hexagonal GaN, Li(Ga)–Fᵢ center, charge -2, spin 1/2, about Cs symmetry, nucleus: Ga with 4 N at 1.93 to 1.98 Å, 1.93 Å from the atom with the most spin, mean of 2 alike | r2SCAN on HSE06 geometries | quadrupole coupling eQVzz/h of ⁶⁹Ga 19.8 MHz | net spin on the atom (in its Voronoi cell) -0.008 electrons